Calculated properties

transition-state theory on rev-vdW-DF2//r2SCAN+rVV10 predicts that the reaction N-H* + N-Ta(NH2)4* → (N)2Ta(NH2)3* + NH3 (condensation; following N-H* + TaCl5 → N-TaCl4* + HCl and then N-TaCl4* + NH3 → N-TaCl3(NH2)* + HCl and then N-TaCl3(NH2)* + NH3 → N-TaCl2(NH2)2* + HCl and then N-TaCl2(NH2)2* + NH3 → N-TaCl(NH2)3* + HCl and then N-TaCl(NH2)3* + NH3 → N-Ta(NH2)4* + HCl; the grafted Ta is bonded to one NH of the surface) on β-phase Si$_{3}$N$_{4}$(0001) at coverages of 6.0 NH$_{2}$ nm⁻² and 6.0 NH nm⁻² (1.50 nm² cell) (remark: not checked against measurements; may be largely strain) has a base-10 logarithm of the rate constant in s⁻¹ for crossing the activation barrier at 100 °C of -2.9, a base-10 logarithm of the rate constant in s⁻¹ for crossing the activation barrier at 200 °C of 0.0, a base-10 logarithm of the rate constant in s⁻¹ for crossing the activation barrier at 300 °C of 1.9 and a base-10 logarithm of the rate constant in s⁻¹ for crossing the activation barrier at 400 °C of 3.2.

transition-state theory on HSE06-D3(BJ)//r2SCAN+rVV10 with a CCSD(T) cluster correction gives the reaction O-SiH2Me* + H2O → O-SiHMe(OH)* + H2 (co-reactant's ligand exchange; following O-H* + SiH3Me → O-SiH2Me* + H2; the grafted Si is bonded to one O of the surface) on α-cristobalite SiO2(101) with 4.9 single silanols per nm² (1.63 nm² cell) (remark: r2SCAN+rVV10 missed its lab check on barriers) a log10 k for the surface reaction of the adsorbed reactant (k in s⁻¹, 300 °C) of -2.9 and a log10 k for the surface reaction of the adsorbed reactant (k in s⁻¹, 400 °C) of -1.0.

transition-state theory on HSE06-D3(BJ)//r2SCAN+rVV10 with a ωB97M-V cluster correction predicts that the reaction GeH3SiH3(g) + H* → SiH3* + GeH4(g) (exchange with a surface group; the molecule's Si atom gives one of its own H atoms to the leaving group, and takes the surface's) at a surface Ge atom next to Si on H-covered Si(001)-2×1 (2.36 nm² cell) (remark: not checked against measurements) has a log10 k for the surface reaction of the adsorbed reactant (k in s⁻¹, 800 °C) of 3.5 and a log10 k for the surface reaction of the adsorbed reactant (k in s⁻¹, 1000 °C) of 5.0.

transition-state theory on HSE06-D3(BJ)//r2SCAN+rVV10 with a ωB97M-V cluster correction gives the reaction P(SiH3)3(g) → P(SiH3)2* + SiH3* (dissociative adsorption) at the two atoms of one dimer (bare Si and bare Si) on otherwise Cl-passivated Si(001)-(2 × 1) surface (2.36 nm² cell) (remark: r2SCAN+rVV10 missed its lab check on barriers) a log10 k for the surface reaction of the adsorbed reactant (k in s⁻¹, 1000 °C) of 10.6.

transition-state theory on RPBE//r2SCAN+rVV10 gives the reaction BCl2* → BCl* + Cl* (decomposition of an adsorbed fragment; the group's Cl moves to a surface Ge atom that is three or more bonds from its site, and its B atom bonds to a surface Ge atom that is bonded to its site) at neighbouring atoms of two dimers in one row (Ge-BCl2 and Ge-Cl) on otherwise bare Ge(001)-(2×1) (2.56 nm² cell) (remark: r2SCAN+rVV10 missed its lab check on barriers) a log₁₀ of the first-order rate constant for barrier crossing at 300 °C, in s⁻¹ of 3.0, a log₁₀ of the first-order rate constant for barrier crossing at 400 °C, in s⁻¹ of 4.4 and a log₁₀ of the first-order rate constant for barrier crossing at 500 °C, in s⁻¹ of 5.4.

transition-state theory on r2SCAN+rVV10 predicts that the reaction S (adatom) + Ge (top layer) → S (top layer) + Ge (adatom) (an adatom's exchange into the top layer) on clean Ge(001)-(2×1) surface (2.56 nm² cell) (remark: not checked against measurements) has a log₁₀ of the first-order rate constant for barrier crossing at 300 °C, in s⁻¹ of 3.1, a log₁₀ of the first-order rate constant for barrier crossing at 400 °C, in s⁻¹ of 4.7 and a log₁₀ of the first-order rate constant for barrier crossing at 500 °C, in s⁻¹ of 5.8.